Simulation summary

the gas-phase reaction Al(CH3)3 + cyclo[OSiH2OSiH2] → Al(OSiH2OSiH2CH3)(CH3)2, second reactant: a molecular model of a siloxane ring of two Si; surface modeled: silica | transition-state theory with Eckart tunneling on r2SCAN-D4//ωB97X-D3(BJ) (remark: not checked against measurements; overstated, as the saddle lies below the reactants) | log10 of the rate constant in cm³ molecule⁻¹ s⁻¹ (100 °C, high-pressure limit): -9.5 | log10 of the rate constant in cm³ molecule⁻¹ s⁻¹ (200 °C, high-pressure limit): -9.4 | log10 of the rate constant in cm³ molecule⁻¹ s⁻¹ (300 °C, high-pressure limit): -9.6 | log10 of the rate constant in cm³ molecule⁻¹ s⁻¹ (400 °C, high-pressure limit): -10.0
WOF4···NH3 reactant complex on the gas-phase addition pathway to W(NH2)(OH)F4, spin multiplicity 1 | r2SCAN-D4//ωB97X-D3(BJ) (remark: not checked against measurements) | enthalpy at 298 K relative to the separated reactants: -68.0 kJ/mol
monoclinic HfO2 (P21/c), Ca on Hf's site, in its lowest form at each charge | r²SCAN (remark: a doubtful state; not checked against measurements) | transition level above valence band (0/-2): 0.39 eV | pressure coefficient of the transition level's height above the valence band (0/-2): 12 meV/GPa | pressure coefficient of the transition level's depth below the conduction band (0/-2): -7 meV/GPa
oxygen vacancy in amorphous In–Ga–Zn–O (In:Ga:Zn = 4:2:3), simulation cell of 168 atoms, sample ID 6, Fermi level at the conduction band bottom, energies vs. ½O2 | HISS (remark: a learned potential made the glass; not checked against measurements; corrected for the glass's own relaxation) | formation energy at the most stable site (charge +2): 2.94 eV